We ran LDA on Nb-site Sn (Sn_Nb) in Ba₃SrNb₂O₉ (P3̄m1, #164) (substitution level 1/4) (remark: doubtful: it includes the strain energy of another functional's geometry) and found that its substitution energy is 6.60 eV.
We ran MS1 on O-site S (S_O) (next to 2 Ca and 2 Sn) in orthorhombic CaSnO₃ (substitution level 1/24) (remark: doubtful: it includes the strain energy of another functional's geometry) and found that its substitution energy is 3.82 eV.
We ran rVV10 on S-site Cl (Cl_S) (next to 2 Sn and 1 Ti) in ZrTiSn₂S₈ (P2/m, #10) (substitution level 1/16) and found that its substitution energy is -1.21 eV.
When Cd substituting for Mg in Ba2MgAu3Zn4 (P-4m2) (1 in 4) is calculated with rMS-RPBEl (remark: doubtful: it includes the strain energy of another functional's geometry), the substitution energy is -0.05 eV.